| Formula | Symmetry | Case | Functional | Result |
|---|---|---|---|---|
| FeMoV₂ | P4/mmm | neutral vanadium vacancy defect, 32-atom cell | r²SCAN | density of states within about 0.4 eV of the Fermi energy 0.687 states/eV per atom |
| AlBa₂Ga₃ | Fmmm | La substituting for Ba (next to 4 Al and 8 Ga), 1 in 8 | r²SCAN | density of states within about 0.4 eV of the Fermi energy 0.569 states/eV per atom |
| CdLa₃O₄ | Pm3̄m | P substituting for O (next to 6 La), 6.25% P | HSE | density of states within about 0.4 eV of the Fermi energy 0.294 states/eV per atom |
| TaCo4Cu | F-43m | Li substituting for Cu, 1 in 4 | r²SCAN | density of states within about 0.4 eV of the Fermi energy 0.877 states/eV per atom; spin polarization near the Fermi level -48.72 %; cell spin magnetic moment 22.11 μB; maximum local spin moment 1.698 μB |